Relaxed structures from a DFT study of Cd on Al's site at the Sb core of the 30° Shockley partial in AlSb (F-43m)

They can include metastable forms and reference structures, such as a clean host or a free molecule. Learned potentials proposed many of the starting structures, and made any amorphous part.

The defect in the dipole's cell (Al287CdSb288, charge -2, net moment 1 μB), relaxed in r2SCAN:
576
Lattice="23.3494 -21.4254 1.0394 22.1577 21.4254 -0.9375 0 0 17.4789" pbc="T T T"
Sb 13.609 10.24 -0.401
Al 16.149 11.124 -0.263
Al 31.298 11.149 -0.329
Sb 18.73 6.679 -0.216
Sb 26.313 6.672 -0.179
Al 21.257 7.56 -0.178
Al 28.827 7.559 -0.237
Sb 21.228 10.234 -0.19
Sb 28.795 10.228 -0.24
Al 23.753 11.119 -0.183
Sb 16.177 13.808 -0.233
Al 18.715 14.693 -0.153
Al 26.273 14.678 -0.173
Al 26.386 4 -0.12
Sb 23.752 13.791 -0.141
Sb 26.295 17.344 -0.084
Sb 18.777 17.37 -0.058
Al 24.023 0.437 0.033
Al 21.313 18.277 -0.027
Al 14.141 -3.166 0.259
Al 29.265 -3.117 0.252
Sb 31.91 -7.559 0.422
Sb 34.462 -3.906 0.416
Al 11.696 -6.881 0.475
Al 34.443 -6.612 0.523
Sb 11.718 -4.26 0.464
Sb 9.139 -7.625 0.646
Al 6.651 -3.188 0.745
Al 37.023 -3.063 0.912
Sb 6.744 -0.546 0.981
Al 4.313 0.453 1.099
Sb 44.838 -0.467 1.187
Al 42.358 0.452 1.244
Sb 37.193 -0.403 1.372
Sb 4.64 3.122 1.355
Al 7.226 3.972 1.476
Sb 7.249 6.67 1.518
Al 37.578 4.082 1.625
Sb 37.621 6.742 1.669
Al 9.8 7.539 1.701
Sb 10.497 -0.715 1.836
Sb 12.44 3.056 1.832
Sb 35.069 3.262 1.812
Al 32.587 7.622 1.805
Sb 32.572 10.278 1.829
Al 12.344 11.172 1.758
Al 14.961 3.991 1.943
Sb 14.913 6.676 1.864
Sb 30.094 6.68 1.94
Sb 17.429 10.244 1.934
Al 30.156 4.005 2.005
Sb 22.53 6.674 2.015
Al 17.445 7.564 1.955
Al 25.05 7.561 2.007
Sb 25.018 10.233 1.998
Al 19.961 11.127 1.993
Al 27.538 11.123 1.954
Sb 19.974 13.804 2.034
Sb 27.534 13.791 1.993
Sb 32.738 -0.45 2.119
Sb 20.082 3.116 2.059
Sb 27.651 3.109 2.07
Al 22.599 4.001 2.076
Al 22.502 14.696 2.054
Sb 22.549 17.371 2.148
Al 25.073 18.278 2.125
Sb 17.774 -0.454 2.236
Sb 25.302 -0.457 2.225
Al 12.851 0.408 2.168
Al 20.263 0.446 2.216
Al 27.81 0.437 2.184
Sb 20.39 -18.295 2.404
Al 22.915 -17.391 2.374
Sb 22.991 -14.714 2.45
Al 22.991 -6.688 2.449
Sb 22.929 -4.015 2.374
Al 17.884 -3.127 2.377
Al 25.449 -3.128 2.38
Al 17.974 -13.804 2.511
Al 25.522 -13.823 2.468
Sb 17.978 -11.134 2.535
Sb 25.547 -11.144 2.488
Al 28.082 -10.262 2.542
Al 20.495 -10.247 2.487
Sb 20.472 -7.575 2.465
Sb 28.072 -7.582 2.503
Al 15.432 -6.708 2.524
Sb 15.391 -4.038 2.454
Sb 30.562 -4.01 2.479
Al 33.088 -3.075 2.532
Al 30.604 -6.688 2.582
Al 10.435 -3.28 2.583
Al 35.052 0.722 2.619
Sb 33.168 -11.183 2.688
Al 12.949 -10.313 2.658
Sb 12.946 -7.665 2.669
Sb 35.714 -7.554 2.739
Al 7.886 -6.72 2.849
Sb 7.895 -4.058 2.919
Al 38.263 -6.7 2.982
Sb 38.32 -4.021 3.074
Al 40.883 -3.145 3.179
Sb 3.024 -0.463 3.24
Cd 8.311 0.36 3.313
Al 0.55 0.459 3.3
Sb 41.137 -0.475 3.419
Al 38.644 0.397 3.517
Sb 8.554 3.138 3.667
Sb 38.799 3.098 3.757
Sb 11.101 6.648 3.914
Al 36.365 7.631 3.871
Al 11.102 3.946 3.96
Al 33.868 4.188 4.008
Sb 33.829 6.827 3.999
Al 13.624 7.574 4.025
Sb 13.621 10.267 3.969
Al 31.311 11.149 4.033
Al 28.832 7.573 4.13
Sb 28.8 10.242 4.129
Al 16.158 11.146 4.109
Sb 16.177 13.829 4.142
Sb 16.267 3.116 4.167
Sb 31.426 3.112 4.177
Al 18.791 4.004 4.225
Al 26.382 4 4.248
Sb 18.729 6.68 4.155
Sb 26.319 6.674 4.19
Al 21.256 7.561 4.193
Sb 21.231 10.236 4.179
Al 23.756 11.125 4.187
Sb 23.76 13.798 4.226
Al 18.718 14.704 4.224
Al 26.28 14.692 4.191
Al 31.521 0.416 4.329
Sb 23.871 3.11 4.273
Sb 18.773 17.379 4.327
Sb 26.318 17.361 4.276
Sb 13.998 -0.467 4.437
Sb 29.023 -0.458 4.41
Sb 21.516 -0.45 4.42
Al 16.478 0.447 4.386
Al 24.024 0.438 4.397
Al 21.312 18.284 4.352
Sb 24.162 -18.29 4.55
Al 21.65 -3.122 4.546
Al 19.142 -17.4 4.607
Al 26.711 -17.395 4.571
Al 21.735 -13.824 4.643
Sb 24.262 -7.581 4.642
Al 19.201 -6.683 4.648
Sb 19.14 -4.011 4.577
Sb 26.731 -4.022 4.587
Al 14.108 -3.138 4.62
Al 29.256 -3.121 4.63
Sb 19.215 -14.721 4.678
Sb 26.786 -14.714 4.65
Al 29.335 -13.842 4.731
Sb 29.363 -11.152 4.738
Sb 21.754 -11.147 4.668
Al 24.279 -10.258 4.67
Al 16.716 -10.242 4.728
Sb 16.689 -7.574 4.713
Al 26.789 -6.696 4.673
Sb 14.206 -11.136 4.843
Sb 31.915 -7.56 4.79
Al 11.664 -6.744 4.833
Sb 11.636 -4.089 4.814
Sb 34.479 -3.908 4.781
Al 31.903 -10.259 4.85
Al 34.449 -6.615 4.89
Sb 9.145 -7.615 5.006
Al 6.665 -3.128 5.151
Al 35.108 0.722 5.234
Al 37.061 -3.1 5.263
Sb 6.673 -0.475 5.435
Al 4.252 0.476 5.442
Sb 44.823 -0.459 5.59
Sb 37.415 -0.474 5.725
Al 42.325 0.446 5.655
Sb 4.63 3.139 5.707
Al 7.22 3.998 5.801
Sb 7.247 6.688 5.893
Al 37.603 4.083 5.958
Sb 37.631 6.743 6.024
Sb 35.113 3.237 6.135
Al 9.802 7.543 6.067
Al 12.345 11.174 6.131
Sb 10.243 -0.582 6.227
Sb 12.434 3.066 6.2
Sb 14.912 6.68 6.236
Al 32.582 7.647 6.21
Sb 32.567 10.305 6.217
Al 14.951 3.995 6.321
Al 30.148 4.017 6.342
Sb 30.091 6.693 6.31
Al 17.444 7.565 6.327
Sb 17.432 10.245 6.303
Al 27.537 11.128 6.325
Sb 20.075 3.116 6.432
Sb 27.646 3.113 6.438
Al 22.595 3.999 6.448
Sb 22.529 6.673 6.385
Al 25.049 7.562 6.374
Sb 25.018 10.234 6.367
Al 19.965 11.128 6.363
Sb 19.985 13.804 6.402
Sb 27.53 13.796 6.361
Al 22.513 14.699 6.423
Sb 32.956 -0.391 6.473
Sb 22.57 17.374 6.514
Al 25.098 18.286 6.488
Sb 25.275 -0.46 6.603
Sb 17.712 -0.444 6.612
Al 12.645 0.397 6.575
Al 20.221 0.444 6.585
Al 27.771 0.44 6.578
Al 22.91 -17.393 6.746
Sb 22.924 -4.016 6.743
Al 17.855 -3.116 6.748
Sb 20.383 -18.298 6.778
Sb 22.992 -14.715 6.821
Al 25.524 -13.824 6.837
Sb 20.47 -7.574 6.832
Al 22.989 -6.689 6.819
Sb 15.353 -4.013 6.826
Sb 30.589 -3.989 6.843
Al 25.443 -3.13 6.751
Al 17.981 -13.799 6.874
Sb 17.981 -11.131 6.901
Sb 25.552 -11.144 6.857
Al 28.086 -10.255 6.909
Al 20.497 -10.246 6.855
Sb 28.084 -7.573 6.871
Al 15.411 -6.682 6.896
Al 30.619 -6.673 6.949
Al 33.12 -3.041 6.89
Al 12.928 -10.239 7.03
Sb 12.9 -7.571 7.04
Al 10.372 -3.105 6.986
Sb 33.169 -11.18 7.06
Sb 35.711 -7.552 7.115
Al 7.885 -6.728 7.21
Sb 7.9 -4.074 7.283
Al 38.258 -6.696 7.364
Sb 38.303 -4.014 7.472
Al 8.155 0.417 7.519
Al 40.863 -3.134 7.56
Sb 3.067 -0.458 7.634
Al 0.591 0.458 7.683
Sb 41.046 -0.457 7.832
Al 38.544 0.475 7.969
Sb 8.488 3.072 7.998
Sb 38.783 3.149 8.138
Al 36.365 7.617 8.223
Al 11.069 3.904 8.318
Al 33.866 4.062 8.348
Sb 11.072 6.615 8.286
Sb 13.612 10.247 8.341
Sb 33.854 6.732 8.352
Al 13.605 7.548 8.397
Al 31.303 11.179 8.409
Sb 16.256 3.114 8.54
Sb 31.39 3.137 8.534
Sb 18.726 6.678 8.527
Al 28.829 7.573 8.502
Sb 28.8 10.246 8.5
Al 16.153 11.129 8.478
Sb 16.181 13.812 8.508
Al 31.603 0.474 8.615
Sb 23.873 3.11 8.643
Al 18.782 4 8.598
Al 26.385 4.005 8.619
Sb 26.315 6.678 8.561
Al 21.254 7.562 8.564
Sb 21.233 10.239 8.551
Al 23.759 11.131 8.557
Sb 23.771 13.807 8.599
Al 18.721 14.696 8.588
Al 26.294 14.707 8.565
Sb 29.097 -0.45 8.742
Sb 18.786 17.372 8.684
Sb 26.339 17.382 8.652
Al 21.325 18.279 8.714
Sb 13.883 -0.458 8.832
Sb 21.502 -0.453 8.777
Al 16.394 0.442 8.774
Al 24.006 0.438 8.768
Sb 24.17 -18.288 8.916
Al 26.716 -17.391 8.933
Sb 19.13 -4.014 8.936
Al 21.641 -3.125 8.911
Al 19.144 -17.393 8.981
Sb 19.215 -14.715 9.047
Sb 26.788 -14.711 9.023
Al 21.736 -13.822 9.013
Sb 21.758 -11.145 9.035
Al 24.282 -10.256 9.038
Sb 24.267 -7.579 9.009
Al 19.195 -6.686 9.011
Al 26.795 -6.692 9.039
Sb 26.741 -4.016 8.951
Al 14.074 -3.121 9.008
Al 29.268 -3.117 8.991
Al 29.33 -13.824 9.099
Sb 29.36 -11.139 9.109
Al 16.711 -10.247 9.091
Sb 16.682 -7.578 9.07
Sb 14.198 -11.142 9.184
Al 31.903 -10.255 9.22
Sb 31.912 -7.558 9.162
Al 11.627 -6.646 9.228
Sb 11.567 -3.969 9.225
Sb 34.463 -3.907 9.156
Al 34.444 -6.612 9.264
Sb 9.134 -7.589 9.384
Al 6.707 -3.141 9.514
Al 37.024 -3.064 9.654
Sb 6.903 -0.467 9.715
Al 4.405 0.453 9.798
Sb 44.849 -0.466 9.945
Al 42.366 0.451 9.995
Sb 37.19 -0.404 10.114
Sb 4.629 3.13 10.075
Al 7.196 4.002 10.16
Sb 7.245 6.689 10.249
Al 37.578 4.08 10.358
Sb 37.623 6.741 10.391
Al 9.798 7.541 10.439
Sb 35.07 3.261 10.549
Al 32.588 7.629 10.539
Al 12.344 11.17 10.501
Sb 12.401 3.041 10.569
Sb 14.9 6.662 10.609
Sb 32.571 10.287 10.562
Al 14.931 3.973 10.692
Al 30.158 4.009 10.742
Sb 30.096 6.685 10.676
Al 17.434 7.557 10.698
Al 25.048 7.563 10.746
Sb 17.427 10.239 10.675
Sb 25.019 10.236 10.738
Al 19.961 11.127 10.733
Al 27.537 11.129 10.695
Sb 27.534 13.799 10.737
Sb 20.075 3.113 10.799
Sb 27.653 3.11 10.806
Al 22.594 3.999 10.816
Sb 22.528 6.673 10.755
Sb 19.981 13.806 10.774
Al 22.512 14.701 10.792
Sb 25.305 -0.458 10.949
Sb 32.738 -0.451 10.857
Al 20.222 0.441 10.94
Al 27.812 0.438 10.916
Sb 22.57 17.378 10.887
Al 25.101 18.289 10.861
Sb 17.719 -0.452 10.954
Al 12.584 0.382 11.038
Sb 20.395 -18.295 11.144
Al 22.919 -17.391 11.113
Sb 22.929 -4.016 11.103
Al 17.854 -3.122 11.111
Al 25.448 -3.129 11.114
Sb 22.993 -14.715 11.191
Al 17.976 -13.804 11.245
Al 25.523 -13.824 11.207
Sb 25.549 -11.145 11.229
Al 20.497 -10.249 11.221
Sb 20.472 -7.576 11.194
Sb 28.073 -7.581 11.243
Al 22.991 -6.69 11.184
Sb 15.354 -4.024 11.185
Sb 30.563 -4.01 11.218
Sb 17.98 -11.135 11.264
Al 28.081 -10.259 11.283
Al 15.414 -6.692 11.258
Al 30.606 -6.688 11.322
Al 33.088 -3.075 11.271
Sb 33.167 -11.182 11.43
Al 12.93 -10.255 11.374
Sb 12.905 -7.59 11.373
Al 35.05 0.723 11.358
Sb 35.715 -7.555 11.481
Al 10.391 -3.109 11.515
Al 7.889 -6.723 11.597
Al 38.263 -6.701 11.722
Sb 7.906 -4.068 11.678
Sb 38.321 -4.021 11.815
Al 40.884 -3.145 11.917
Al 8.129 0.444 11.944
Sb 3.11 -0.452 11.968
Al 0.61 0.453 12.037
Sb 41.134 -0.476 12.16
Sb 10.483 -0.593 12.288
Al 38.641 0.399 12.258
Sb 8.455 3.101 12.36
Sb 38.8 3.1 12.493
Al 36.365 7.625 12.587
Al 11.048 3.895 12.684
Al 33.867 4.186 12.744
Sb 11.066 6.608 12.658
Sb 33.828 6.825 12.732
Sb 13.61 10.243 12.711
Al 13.599 7.542 12.768
Al 16.148 11.132 12.848
Al 31.311 11.132 12.773
Sb 16.263 3.097 12.906
Sb 31.425 3.111 12.914
Sb 18.725 6.675 12.895
Sb 26.318 6.671 12.927
Al 21.253 7.56 12.932
Al 28.832 7.568 12.867
Sb 21.231 10.236 12.919
Sb 28.798 10.235 12.867
Al 23.756 11.127 12.926
Sb 16.173 13.818 12.881
Al 26.288 14.698 12.937
Sb 23.874 3.107 13.008
Al 18.784 3.999 12.966
Al 26.383 3.998 12.985
Sb 23.765 13.802 12.967
Al 18.715 14.699 12.961
Sb 26.329 17.373 13.026
Sb 21.527 -0.454 13.124
Sb 29.02 -0.459 13.145
Al 24.031 0.436 13.119
Al 31.518 0.415 13.065
Sb 18.775 17.377 13.064
Al 21.316 18.282 13.085
Sb 14.02 -0.48 13.201
Al 16.5 0.429 13.158
Sb 24.17 -18.292 13.288
Al 19.145 -17.4 13.345
Al 26.715 -17.399 13.307
Sb 19.143 -4.017 13.294
Sb 26.73 -4.022 13.323
Al 21.651 -3.125 13.274
Sb 19.215 -14.72 13.415
Sb 26.787 -14.717 13.391
Al 21.735 -13.825 13.382
Sb 21.753 -11.147 13.405
Al 24.278 -10.259 13.409
Sb 16.693 -7.583 13.43
Sb 24.26 -7.582 13.379
Al 19.204 -6.688 13.375
Al 26.787 -6.696 13.412
Al 14.11 -3.151 13.39
Al 29.254 -3.121 13.367
Al 29.332 -13.839 13.469
Sb 14.208 -11.144 13.535
Sb 29.361 -11.15 13.479
Al 16.718 -10.249 13.456
Sb 31.914 -7.561 13.532
Sb 34.478 -3.908 13.521
Al 31.902 -10.259 13.592
Al 11.677 -6.783 13.616
Al 34.448 -6.615 13.63
Sb 11.649 -4.141 13.616
Sb 9.15 -7.638 13.747
Al 6.689 -3.135 13.888
Al 37.06 -3.099 14.002
Al 35.103 0.723 13.974
Sb 6.806 -0.453 14.088
Al 4.336 0.459 14.193
Sb 44.84 -0.46 14.311
Al 42.335 0.447 14.387
Sb 37.41 -0.472 14.463
Sb 4.62 3.131 14.456
Al 7.191 3.995 14.548
Sb 7.242 6.682 14.628
Al 37.602 4.085 14.692
Sb 37.628 6.745 14.752
Al 9.796 7.535 14.812
Sb 12.394 3.019 14.931
Sb 35.111 3.239 14.873
Al 32.58 7.63 14.948
Al 12.341 11.168 14.87
Sb 14.895 6.648 14.976
Sb 30.088 6.683 15.047
Sb 17.423 10.231 15.041
Sb 32.569 10.283 14.955
Al 14.933 3.955 15.055
Al 30.147 4.01 15.08
Sb 22.53 6.672 15.122
Al 17.431 7.549 15.065
Al 25.05 7.556 15.112
Sb 25.013 10.227 15.106
Al 19.958 11.119 15.101
Al 27.532 11.111 15.064
Sb 19.978 13.797 15.14
Sb 27.521 13.777 15.106
Sb 32.951 -0.39 15.212
Sb 20.087 3.114 15.165
Sb 27.644 3.109 15.176
Al 22.603 4 15.184
Al 22.506 14.694 15.161
Al 25.086 18.28 15.229
Sb 17.816 -0.463 15.323
Sb 25.272 -0.462 15.335
Al 20.294 0.446 15.309
Al 27.769 0.436 15.314
Sb 22.559 17.37 15.253
Al 12.674 0.363 15.362
Sb 20.387 -18.297 15.517
Al 22.917 -17.396 15.487
Sb 22.924 -4.017 15.475
Al 17.891 -3.134 15.483
Al 25.442 -3.131 15.487
Sb 22.991 -14.717 15.561
Al 17.979 -13.801 15.61
Al 25.525 -13.828 15.578
Sb 17.979 -11.133 15.634
Sb 25.55 -11.146 15.598
Al 20.495 -10.247 15.591
Sb 20.469 -7.576 15.565
Sb 28.081 -7.575 15.611
Al 15.44 -6.718 15.63
Al 22.988 -6.69 15.555
Sb 15.398 -4.051 15.555
Sb 30.586 -3.988 15.583
Al 33.117 -3.04 15.628
Al 28.085 -10.258 15.651
Al 30.616 -6.673 15.689
Sb 33.166 -11.187 15.802
Al 12.952 -10.329 15.751
Sb 12.959 -7.687 15.75
Sb 35.709 -7.556 15.853
Al 7.882 -6.777 15.949
Al 10.411 -3.333 15.852
Sb 7.883 -4.128 16.027
Al 38.256 -6.699 16.101
Sb 38.301 -4.016 16.209
Al 40.861 -3.133 16.295
Al 8.004 0.429 16.338
Sb 10.402 -0.708 16.374
Sb 3.078 -0.464 16.354
Al 0.595 0.456 16.407
Sb 41.044 -0.455 16.559
Al 38.542 0.48 16.703
Sb 8.466 3.07 16.744
Sb 38.779 3.156 16.877
Sb 11.067 6.597 17.027
Al 36.372 7.593 16.967
Al 11.067 3.881 17.064
Al 33.863 4.057 17.09
Sb 33.854 6.725 17.095
Al 13.6 7.539 17.134
Sb 16.276 3.107 17.271
Sb 31.387 3.134 17.274
Al 18.796 4.004 17.33
Al 31.598 0.472 17.356
Sb 23.876 3.108 17.382
Sb 14.121 -0.489 17.499
Sb 21.527 -0.455 17.524
Sb 29.09 -0.45 17.483
Al 16.574 0.445 17.486
Sb 24.173 -18.291 17.662
Al 19.142 -17.391 17.72
Al 26.721 -17.399 17.693
Sb 24.262 -7.577 17.749
Sb 19.151 -4.022 17.679
Sb 26.737 -4.015 17.692
Al 21.657 -3.126 17.652
Sb 19.211 -14.712 17.787
Sb 26.788 -14.718 17.765
Al 21.733 -13.821 17.752
Al 29.332 -13.839 17.846
Sb 21.753 -11.143 17.775
Sb 29.36 -11.15 17.849
Al 16.717 -10.262 17.833
Al 24.279 -10.255 17.777
Sb 16.698 -7.594 17.815
Al 19.207 -6.693 17.754
Al 26.791 -6.692 17.78
Sb 14.21 -11.175 17.932
Al 31.9 -10.257 17.96
